{"formula": "Na4In3AlTe8", "sg": "P-42m", "xc": "r2SCAN+rVV10", "magnetization M [μB/atom]": 0.00}
{"formula": "Be3 Cu4 Zn1", "sg": "P4/mmm", "xc": "r²SCAN", "magnetization M [μB/atom]": 0.00}
{"formula": "H3 S2 Zr2", "sg": "R3m", "xc": "r²SCAN", "magnetization M [μB/atom]": 0.00}
{"formula": "Ti4MoN2", "sg": "I4/mmm", "xc": "r²SCAN", "magnetization M [μB/atom]": 0.00}
{"formula": "Sb4 Te1", "sg": "P21/m", "xc": "rev-vdW-DF2", "magnetization M [μB/atom]": 0.00}
{"formula": "stannite-type Cu2ZnSnSe4", "xc": "HSE06", "magnetization M [μB/atom]": 0.00}
{"formula": "Ag1 Bi1 Ge2 Se4", "sg": "Cm", "xc": "r2SCAN+D4", "magnetization M [μB/atom]": 0.00}
{"formula": "Ba1 In1 O1", "sg": "Pmma", "xc": "r²SCAN", "magnetization M [μB/atom]": 0.00}
{"formula": "Ni3ZnAl2", "sg": "P-3m1", "xc": "r²SCAN", "magnetization M [μB/atom]": 0.00}
{"formula": "C3 Cr2 V2", "sg": "Cmcm", "xc": "r²SCAN", "remark": "the magnetic order is undecided", "magnetization M [μB/atom]": 0.00}
{"formula": "Ti3NbN4", "sg": "R3m", "xc": "r²SCAN", "magnetization M [μB/atom]": 0.00}
{"formula": "Al1 Ti3 V5", "sg": "Imm2", "xc": "PBEsol", "magnetization M [μB/atom]": 0.00}
{"formula": "Ca2Y3In3Te8", "sg": "R-3m", "xc": "r²SCAN", "magnetization M [μB/atom]": 0.00}
{"formula": "Cu5 Sc3 Se7", "sg": "P3", "xc": "r2SCAN+rVV10", "magnetization M [μB/atom]": 0.00}
{"formula": "As2 Ge3 Hg1 Si4", "sg": "C2", "xc": "r2SCAN+rVV10", "magnetization M [μB/atom]": 0.00}
{"formula": "Li8 Sb1", "sg": "P-3m1", "xc": "r²SCAN", "magnetization M [μB/atom]": 0.00}
{"formula": "Al3 Cr2 O12 Y3", "sg": "Ia-3d", "xc": "r²SCAN", "remark": "the magnetic order is undecided", "magnetization M [μB/atom]": 0.30}
{"formula": "SrTcO3", "sg": "Pnma", "xc": "r²SCAN", "magnetization M [μB/atom]": 0.00}
{"formula": "Li3 Ni1 S8", "sg": "R-3", "xc": "r²SCAN", "magnetization M [μB/atom]": 0.00}
{"formula": "B12 Cr1 Fe2", "sg": "Pnnm", "xc": "r²SCAN", "magnetization M [μB/atom]": 0.00}
{"formula": "MAX-phase Ti2GaN", "xc": "PBEsol", "magnetization M [μB/atom]": 0.00}
{"formula": "Ge1 Te1", "sg": "Pnma", "xc": "r2SCAN+D4", "magnetization M [μB/atom]": 0.00}
{"formula": "Ge1 Si1 Te3", "sg": "R3m", "xc": "r2SCAN+rVV10", "magnetization M [μB/atom]": 0.00}
{"formula": "Ga3 In2 N1 O6", "sg": "R3m", "xc": "r²SCAN", "magnetization M [μB/atom]": 0.00}